With r²SCAN+rVV10+SOC, we obtain for AcZn₂VN₄ [I-42m] (-2% strain applied along the [001] axis) a theoretical min. direct gap of 1.666 eV.
With HSE03, we obtain for SrBe₂P₂ [I4/mmm] a theoretical min. direct gap of 1.320 eV.